Calculated properties

monoclinic HfO₂, Hᵢ-Ta_Hf, charge +1, spin 1/2, about C1 symmetry, nucleus: Hf with 7 O at 2.04 to 2.24 Å, 3.37 Å from the atom with the most spin by r²SCAN on HSE06 geometries (remark: hardly checked against measurements for such a metal; this charge is never the stable one; the isotropic part lacks core polarization) → Hf-177 isotropic HFCC 22.7 MHz, ¹⁷⁷Hf dipolar HFC A_dip (A∥ = A_iso + 2A_dip) -0.55 MHz
ordered Hf₀.₅Zr₀.₅O₂ (space group Pc), Si_Hf-F_O, polar orthorhombic phase, Hf and Zr in alternate (001) planes, charge 0, spin 1/2, on the O site with 2 Hf and 1 Zr at a mean 2.11 Å, about C1 symmetry, nucleus: Hf with 7 O at 2.03 to 2.26 Å, 3.39 Å from the atom with the most spin by DFT-HSE06 (remark: this charge is never the stable one; the isotropic part lacks core polarization) → Hf-177 isotropic HFCC 15.8 MHz, ¹⁷⁷Hf dipolar HFC A_dip (A∥ = A_iso + 2A_dip) 1.04 MHz